We ran PBEsol on GdMnRuPb2 (space group I-4m2) and found that its total magnetic moment per atom is 0.76 μ_B/atom. We ran HSE06 on AlN (space group F-43m) (+4.5% shear strain between [110] and [001]) and found that its calculated energy band gap is 4.35 eV. When unstrained AlN (zincblende, F-43m) is measured, the band gap is 5.34 eV. We ran r²SCAN on CrPd2Rh (space group P4/mmm) (remark: doubtful) and found that its heat of formation is -0.07 eV per atom. We ran HSE06 on orthorhombic WO3 (space group Pbcn) (at 12 GPa) and found that its calculated lowest direct bandgap is 3.031 eV. In the lab, WO3 (P21/c) at ambient pressure shows a smallest direct gap of 3.5 eV (direct optical gap, photoelectrochemical). When ZrSSe (space group Pmn21) is calculated with LDA, the volume is 23.0 Å3/atom. We ran HSE06+D3(BJ) on V3ReS6Se2 (space group Imm2) (on the lattice of Ta3ReS6Se2) and found that its calculated energy band gap is 0.00 eV. When Be2HgSSe2 (space group Cmc21) is calculated with SevenNet-l3i5 (machine-learned potential) (remark: without LO-TO splitting), the ω_max(Γ) is 524 1/cm. When ZrTiO4 (space group Pmmm) (+1.2% uniaxial strain along [010]) is calculated with SevenNet-l3i5 (machine-learned potential), the energy relative to the unstrained structure is 1.901 meV/atom and the uniaxial stress (+ tensile, − compressive) is 4.163 GPa. When In2TeSe (space group P-3m1) is calculated with BEEF-vdW, the heat of formation is -0.42 eV per atom. When Ag12Al5Zn (space group P-62m) is calculated with r²SCAN, the volume is 16.4 Å3/atom. When TaWRhNi5 (space group Amm2) is calculated with r²SCAN, the heat of formation is -0.21 eV per atom. We ran PBEsol on Cu6MnO8 (space group Fm-3m) and found that its density of states N(E) averaged over approximately EF ± 0.4 eV is 0.605 states/eV per atom, its spin polarization P close to the Fermi level is -0.39 % and its max. atomic spin moment ms is 2.347 μ_B. When Fe4Ga3Ge (space group P4/mmm) is calculated with optB86b-vdW (remark: doubtful: it includes the strain energy of another functional's geometry), the heat of formation is -0.10 eV per atom. When W4PtGaS8 (space group F-43m) is calculated with r²SCAN, the arithmetic mean of the Voigt and Reuss shear moduli is 15.63 GPa, the isotropic Young's modulus in the Voigt–Reuss–Hill (VRH) scheme is 45.17 GPa, the stiffness matrix element C11 is 142.4 GPa, the stiffness matrix element C12 is 133.1 GPa, the stiffness matrix element C44 is 33.00 GPa and the Hill-averaged Poisson ratio is 0.445. When Sc6SnTe4S (space group C2/m) is calculated with PBEsol, the heat of formation is -1.23 eV per atom. We ran HSEsol on Pt9AuSn2 (space group P4/mmm) (+1% biaxial strain in the (001) plane) and found that its density of states N(E) averaged over approximately EF ± 0.4 eV is 0.612 states/eV per atom and its average in-plane stress (tensile positive) is 1.490 GPa.